{"formula": "amorphous MoO3 with 4.1 OH/nm² (model of the native oxide on Mo)", "case": "reaction O-H* + Ru(EtCp)2 → O-Ru(EtCp)* + EtCpH (Ru(EtCp)2 = bis(ethylcyclopentadienyl)ruthenium) at a full inhibitor layer of ethanol (bound by EtOH + OH* → C2H5O* + H2O; 3.4 per nm²), less one molecule per cell,, 1.46 nm² slab cell, gas phase at 10 Pa", "xc": "transition-state theory on optB88-vdW//r2SCAN+rVV10", "remark": "not checked against measurements; a structure isn't fully relaxed; from a constrained structure, not a true saddle; one patch of a glass that a learned potential made; the adsorbed precursor is ionized, so this holds only at about one per cell; with estimated vibrations", "log10(r_net / s⁻¹) per site at 150 °C, competing reactions neglected": -4.6, "log10(r_net / s⁻¹) per site at 250 °C, competing reactions neglected": -3.4, "log10(r_net / s⁻¹) per site at 350 °C, competing reactions neglected": -3.1}
{"formula": "clean Ru(0001)", "case": "reaction Ru(tmm)(CO)3 → C7H5O3Ru* + H* (by C-H scission; Ru(tmm)(CO)3 = tricarbonyl(trimethylenemethane)ruthenium) at a full inhibitor layer of (dimethylamino)dimethyl(octyl)silane (bound by SiMe2(nOct)(NMe2) → SiC12H28N* + ½ H2; 1.9 per nm²), less one molecule per cell,, 1.57 nm² slab cell, gas phase at 10 Pa", "xc": "transition-state theory on r2SCAN+rVV10", "remark": "not checked against measurements; assumes that the H is carried off; from a constrained structure, not a true saddle; the reference layer relaxed to a lower form; the top may be a constrained point on the way into the layer; with estimated vibrations", "log10(r_net / s⁻¹) per site at 150 °C, competing reactions neglected": 3.6, "log10(r_net / s⁻¹) per site at 250 °C, competing reactions neglected": 2.6, "log10(r_net / s⁻¹) per site at 350 °C, competing reactions neglected": 2.0}
{"formula": "clean W(110)", "case": "reaction SiH2(NEt2)2 → SiH(NEt2)2* + H* (SiH2(NEt2)2 = bis(diethylamino)silane) at a full inhibitor layer of aniline (bound by aniline → C6H6N* + ½ H2; 2.7 per nm²), less one molecule per cell,, 1.48 nm² slab cell, gas phase at 10 Pa", "xc": "transition-state theory on r2SCAN+rVV10", "remark": "not checked against measurements; an unconfirmed saddle; assumes that the H is carried off; with estimated vibrations", "log10(r_net / s⁻¹) per site at 150 °C, competing reactions neglected": 4.3, "log10(r_net / s⁻¹) per site at 250 °C, competing reactions neglected": 4.2, "log10(r_net / s⁻¹) per site at 350 °C, competing reactions neglected": 4.2}
{"formula": "wurtzite CoO(0001) with 5.7 bridging OH per nm² (a model of cobalt's native oxide)", "case": "reaction [C4H9O3P]* + Ru(tmm)(CO)3 → [C4H9O3P]Ru(tmm)(CO)2* + CO (Ru(tmm)(CO)3 = tricarbonyl(trimethylenemethane)ruthenium) at a full inhibitor layer of butylphosphonic acid (bound by BuPO3H2 → PC4H10O3* + H*; 2.8 per nm²), less one molecule per cell,, 1.40 nm² cell, gas at 10 Pa", "xc": "transition-state theory on rev-vdW-DF2//r2SCAN+rVV10", "remark": "not checked against measurements; an unconfirmed saddle; this method nearly closes the oxide's gap; with estimated vibrations", "log10(r_net / s⁻¹) per site at 150 °C, competing reactions neglected": -14.0, "log10(r_net / s⁻¹) per site at 250 °C, competing reactions neglected": -11.4, "log10(r_net / s⁻¹) per site at 350 °C, competing reactions neglected": -9.6}
{"formula": "bare Cu(111)", "case": "reaction [C4H9S]* + Ta(NtBu)(NMe2)3 → NMe2* + [C4H9S]Ta(NtBu)(NMe2)2* (Ta(NtBu)(NMe2)3 = (tert-butylimido)tris(dimethylamido)tantalum) at a full inhibitor layer of butanethiol (bound by BuSH → C4H9S* + ½ H2; 6.1 per nm²), less one molecule per cell,, 1.48 nm² cell, gas at 10 Pa", "xc": "transition-state theory on optB88-vdW//r2SCAN+rVV10", "remark": "not checked against measurements; a higher saddle may lie on the way; a product has no bond to the surface, and might desorb; a surface atom is drawn up, over an unknown barrier; an inhibitor lifts off the surface, over an unknown barrier; an unconfirmed saddle; includes a rearrangement of the surface; the product can fall back, so it assumes a further step that takes 1 s; the top may be a constrained point on the way into the layer; with estimated vibrations", "log10(r_net / s⁻¹) per site at 150 °C, competing reactions neglected": -28.7, "log10(r_net / s⁻¹) per site at 250 °C, competing reactions neglected": -26.3, "log10(r_net / s⁻¹) per site at 350 °C, competing reactions neglected": -24.6}
{"formula": "amorphous WO3 with an OH density of 4.1 nm⁻², as a model of native W oxide", "case": "reaction O-[C6H11]* + MoO2Cl2 → O-MoOCl2(O[C6H11])* at a full inhibitor layer of 3-hexyne (bound by hexyne + H* → C6H11*; 2.7 per nm²), 1.46 nm² slab cell, gas phase at 10 Pa", "xc": "transition-state theory on HSE06-D3(BJ)//r2SCAN+rVV10", "remark": "not checked against measurements; a surface atom is drawn up, over an unknown barrier; from a constrained structure, not a true saddle; its electronic state is in doubt; one patch of a glass that a learned potential made; the product can fall back, so it assumes a further step that takes 1 s; with estimated vibrations", "log10(r_net / s⁻¹) per site at 250 °C, competing reactions neglected": -17.7, "log10(r_net / s⁻¹) per site at 400 °C, competing reactions neglected": -16.9, "log10(r_net / s⁻¹) per site at 550 °C, competing reactions neglected": -16.3}
{"formula": "Si(110), with one H on each top Si atom", "case": "reaction Ge2H6 → GeH2(GeH3)* + H* (opening one of the surface's Si-Si bonds), 1.25 nm² cell, gas at 10 Pa", "xc": "transition-state theory on rev-vdW-DF2//r2SCAN+rVV10", "remark": "this method missed its lab check on sticking probabilities; a higher saddle may lie on the way; other bonds change too; the product can fall back, so it assumes a further step that takes 1 s", "log10(r_net / s⁻¹) per site at 150 °C, competing reactions neglected": -23.4, "log10(r_net / s⁻¹) per site at 250 °C, competing reactions neglected": -19.2, "log10(r_net / s⁻¹) per site at 350 °C, competing reactions neglected": -17.9, "log10(r_net / s⁻¹) per site at 450 °C, competing reactions neglected": -17.1}
{"formula": "clean Rh(111)", "case": "reaction HfCl4 → HfCl3* + Cl* at a full inhibitor layer of (dimethylamino)trimethylsilane (bound by SiMe3(NMe2) → SiC5H14N* + ½ H2; 2.0 per nm²), less one molecule per cell,, 0.99 nm² slab cell, gas phase at 10 Pa", "xc": "transition-state theory on optB88-vdW//r2SCAN+rVV10", "remark": "not checked against measurements; its electronic state is in doubt; r2SCAN+rVV10's magnetism here may be an artefact; the product can fall back, so it assumes a further step that takes 1 s; with estimated vibrations", "log10(r_net / s⁻¹) per site at 150 °C, competing reactions neglected": 4.1, "log10(r_net / s⁻¹) per site at 250 °C, competing reactions neglected": 3.8, "log10(r_net / s⁻¹) per site at 350 °C, competing reactions neglected": 3.5}
{"formula": "Si-H-terminated α-cristobalite SiO2(101) (4.9 groups/nm²)", "case": "reaction Si-H* + Ru(PhEt)(Et-chd) → Si-Ru(PhEt)(Et-chd·H)* (Ru(PhEt)(Et-chd) = (1-ethyl-1,4-cyclohexadiene)(ethylbenzene)ruthenium), 1.63 nm² slab cell, gas phase at 10 Pa", "xc": "transition-state theory on optB88-vdW//r2SCAN+rVV10", "remark": "r2SCAN+rVV10 missed its lab check on sticking probabilities; a lower path may exist; the product can fall back, so it assumes a further step that takes 1 s; with estimated vibrations", "log10(r_net / s⁻¹) per site at 150 °C, competing reactions neglected": -9.5, "log10(r_net / s⁻¹) per site at 250 °C, competing reactions neglected": -8.1, "log10(r_net / s⁻¹) per site at 350 °C, competing reactions neglected": -8.8, "log10(r_net / s⁻¹) per site at 450 °C, competing reactions neglected": -9.4}
{"formula": "TiN (100), bare", "case": "reaction RuO4 → RuO3* + O* at a full inhibitor layer of 3-hexyne (bound by hexyne → C6H9* + ½ H2; 2.8 per nm²), less one molecule per cell,, 1.78 nm² slab cell, gas phase at 10 Pa", "xc": "transition-state theory on optB88-vdW//r2SCAN+rVV10", "remark": "not checked against measurements; from a constrained structure, not a true saddle; its electronic state is in doubt; no saddle was found; other bonds change too; with estimated vibrations", "log10(r_net / s⁻¹) per site at 150 °C, competing reactions neglected": 4.3, "log10(r_net / s⁻¹) per site at 250 °C, competing reactions neglected": 4.3, "log10(r_net / s⁻¹) per site at 350 °C, competing reactions neglected": 4.2}
{"formula": "clean Co(0001)", "case": "reaction HfCp2Cl2 → Hf(C5H5)2Cl* + Cl* (HfCp2Cl2 = dichlorobis(cyclopentadienyl)hafnium), 0.84 nm² slab cell, gas phase at 10 Pa", "xc": "transition-state theory on rev-vdW-DF2//r2SCAN+rVV10", "remark": "this method missed its lab check on sticking probabilities; a higher saddle may lie on the way; crowded by its periodic images; the adsorbed molecule has a nearly broken bond; the product can fall back, so it assumes a further step that takes 1 s", "log10(r_net / s⁻¹) per site at 150 °C, competing reactions neglected": 2.3, "log10(r_net / s⁻¹) per site at 250 °C, competing reactions neglected": 1.9, "log10(r_net / s⁻¹) per site at 350 °C, competing reactions neglected": 1.3, "log10(r_net / s⁻¹) per site at 450 °C, competing reactions neglected": -0.6}
{"formula": "β-Si3N4(0001) with 6.0 OH and 6.0 NH per nm², carrying the product of O-H* + Mo(C6H6)2 → O-Mo(C6H6)(C6H6·H)*", "case": "reaction Mo(C6H6)(C6H6·H)* + H2 → Mo(C6H6·H)(H2)* + C6H6 (with the co-reactant's H-H bond parted), 1.50 nm² slab cell, gas phase at 10 Pa", "xc": "transition-state theory on optB88-vdW//r2SCAN+rVV10", "remark": "not checked against measurements; a lower path may exist; a structure isn't fully relaxed; its electronic state is in doubt; the saddle may be that of another motion; the slab has a lower form", "log10(r_net / s⁻¹) per site at 150 °C, competing reactions neglected": -5.6, "log10(r_net / s⁻¹) per site at 250 °C, competing reactions neglected": -3.7, "log10(r_net / s⁻¹) per site at 350 °C, competing reactions neglected": -2.4, "log10(r_net / s⁻¹) per site at 450 °C, competing reactions neglected": -1.5}
{"formula": "HfO2(-111) (monoclinic, hydroxylated, terminal OH 2.3/nm², bridging OH 2.3/nm²)", "case": "reaction O-[C3H9Si]* + Ru(EtCp)2 → O-Ru(EtCp)* + [C3H9Si]EtCp (Ru(EtCp)2 = bis(ethylcyclopentadienyl)ruthenium) at a full inhibitor layer of (dimethylamino)trimethylsilane (bound by SiMe3(NMe2) + H* → SiC3H9* + C2H7N; 3.1 per nm²), less one molecule per cell,, 1.31 nm² slab cell, gas phase at 10 Pa", "xc": "transition-state theory on optB88-vdW//r2SCAN+rVV10", "remark": "not checked against measurements; from a constrained structure, not a true saddle; the final products' energy is unknown; the reference layer relaxed to a lower form; with estimated vibrations", "log10(r_net / s⁻¹) per site at 150 °C, competing reactions neglected": -43.4, "log10(r_net / s⁻¹) per site at 250 °C, competing reactions neglected": -35.3, "log10(r_net / s⁻¹) per site at 350 °C, competing reactions neglected": -29.8}
{"formula": "hydroxylated (0001) surface of wurtzite ZnO with 5.6 bridging OH groups per nm²", "case": "reaction [C6H5N]H* + MoCl5 → [C6H5N]MoCl4* + HCl at a full inhibitor layer of aniline (bound by aniline + OH* → C6H6N* + H2O; 4.9 per nm²), 1.44 nm² slab cell, gas phase at 10 Pa", "xc": "transition-state theory on r2SCAN+rVV10", "remark": "not checked against measurements; from a constrained structure, not a true saddle; the adsorbed precursor is ionized, so this holds only at about one per cell; the final products' energy is unknown; the polar slab has an unscreened field; with estimated vibrations", "log10(r_net / s⁻¹) per site at 250 °C, competing reactions neglected": -32.0, "log10(r_net / s⁻¹) per site at 400 °C, competing reactions neglected": -25.0, "log10(r_net / s⁻¹) per site at 550 °C, competing reactions neglected": -20.6}
{"formula": "bare Mo(110)", "case": "reaction [C6H12BO2]* + MoO2Cl2 → Cl* + [C6H12BO2]MoO2Cl* at a full inhibitor layer of pinacolborane (bound by HBpin → BC6H12O2* + ½ H2; 2.6 per nm²), 1.54 nm² cell, gas at 10 Pa", "xc": "transition-state theory on rev-vdW-DF2//r2SCAN+rVV10", "remark": "not checked against measurements; from a constrained structure, not a true saddle; its electronic state is in doubt; the adsorbed precursor is ionized, so this holds only at about one per cell; the top may be a constrained point on the way into the layer; with estimated vibrations", "log10(r_net / s⁻¹) per site at 250 °C, competing reactions neglected": -6.4, "log10(r_net / s⁻¹) per site at 400 °C, competing reactions neglected": -5.1, "log10(r_net / s⁻¹) per site at 550 °C, competing reactions neglected": -4.2}
{"formula": "hydroxylated rutile SnO2(110) surface, terminal OH density 4.7 nm⁻² and bridging OH density 4.7 nm⁻²", "case": "reaction C3H9OSi* + H* → C3H10OSi at a full inhibitor layer of (dimethylamino)trimethylsilane (bound by SiMe3(NMe2) + H* → SiC3H9* + C2H7N; 2.3 per nm²), lateral cell area: 1.29 nm²", "xc": "transition-state theory on rev-vdW-DF2//r2SCAN+rVV10", "remark": "r2SCAN+rVV10 missed its lab check on layers' densities and losses; no saddle was found; sensitive to the slab's thickness", "log10(r_net / s⁻¹) per site at 150 °C, competing reactions neglected": -6.3, "log10(r_net / s⁻¹) per site at 250 °C, competing reactions neglected": -1.5, "log10(r_net / s⁻¹) per site at 350 °C, competing reactions neglected": 1.8, "log10(r_net / s⁻¹) per site at 450 °C, competing reactions neglected": 4.1}
{"formula": "amorphous RuO2 film on Ru(0001) bearing 3.8 OH/nm² (model of the native oxide on Ru)", "case": "reaction Ru(tmm)(CO)3 → Ru(tmm)(CO)2* + CO (Ru(tmm)(CO)3 = tricarbonyl(trimethylenemethane)ruthenium) at a full inhibitor layer of 3-hexyne (bound by hexyne → C6H10*; 0.6 per nm²), 1.57 nm² slab cell, gas phase at 10 Pa", "xc": "transition-state theory on rev-vdW-DF2//r2SCAN+rVV10", "remark": "not checked against measurements; a spectator ligand has slipped on or left its metal; from a constrained structure, not a true saddle; its electronic state is in doubt; one patch of a glass that a learned potential made; the true top may be higher; with estimated vibrations", "log10(r_net / s⁻¹) per site at 150 °C, competing reactions neglected": -10.8, "log10(r_net / s⁻¹) per site at 250 °C, competing reactions neglected": -8.9, "log10(r_net / s⁻¹) per site at 350 °C, competing reactions neglected": -7.6}
{"formula": "amorphous Al2O3 with 7.2 F per nm²", "case": "reaction Ru(tmm)(CO)3 → Ru(tmm)(CO)2* + CO (Ru(tmm)(CO)3 = tricarbonyl(trimethylenemethane)ruthenium) at a full inhibitor layer of aniline (bound by aniline → aniline*; 0.9 per nm²), 1.11 nm² cell, gas at 10 Pa", "xc": "transition-state theory on optB88-vdW//r2SCAN+rVV10", "remark": "not checked against measurements; an unconfirmed saddle; one patch of a glass that a learned potential made; the slab has a lower form; with estimated vibrations", "log10(r_net / s⁻¹) per site at 150 °C, competing reactions neglected": -12.7, "log10(r_net / s⁻¹) per site at 250 °C, competing reactions neglected": -10.4, "log10(r_net / s⁻¹) per site at 350 °C, competing reactions neglected": -8.9}
{"formula": "bare NiSi(010), in the setting Pnma, whose b is the shortest axis", "case": "reaction Ru(EtCp)2 → Ru(EtCp)* + EtCp* (Ru(EtCp)2 = bis(ethylcyclopentadienyl)ruthenium) at a full inhibitor layer of aniline (bound by aniline → C6H6N* + H*; 2.7 per nm²), less one molecule per cell,, 1.13 nm² cell, gas at 10 Pa", "xc": "transition-state theory on rev-vdW-DF2//r2SCAN+rVV10", "remark": "not checked against measurements; crowded by its periodic images; from a constrained structure, not a true saddle; the slab has a lower form; with estimated vibrations", "log10(r_net / s⁻¹) per site at 150 °C, competing reactions neglected": -4.5, "log10(r_net / s⁻¹) per site at 250 °C, competing reactions neglected": -3.9, "log10(r_net / s⁻¹) per site at 350 °C, competing reactions neglected": -3.6}
{"formula": "NH2/OH/NH-terminated amorphous Si2N2O (1.7, 3.4 and 3.4 groups/nm², respectively)", "case": "reaction O-H* + Ru(PhEt)(Et-chd) → O-Ru(Et-chd)(PhEt·H)* (Ru(PhEt)(Et-chd) = (1-ethyl-1,4-cyclohexadiene)(ethylbenzene)ruthenium), 1.18 nm² slab cell, gas phase at 10 Pa", "xc": "transition-state theory on ωB97M-V//r2SCAN+rVV10", "remark": "r2SCAN+rVV10 missed its lab check on sticking probabilities; a higher saddle may lie on the way; a lower path may exist; an unconfirmed saddle; crowded by its periodic images; from a constrained structure, not a true saddle; its edge-sharing tetrahedra may be unusually reactive; one patch of a glass that a learned potential made; the product can fall back, so it assumes a further step that takes 1 s; the slab has a lower form; with estimated vibrations", "log10(r_net / s⁻¹) per site at 150 °C, competing reactions neglected": -17.0, "log10(r_net / s⁻¹) per site at 250 °C, competing reactions neglected": -16.9, "log10(r_net / s⁻¹) per site at 350 °C, competing reactions neglected": -16.8, "log10(r_net / s⁻¹) per site at 450 °C, competing reactions neglected": -16.7}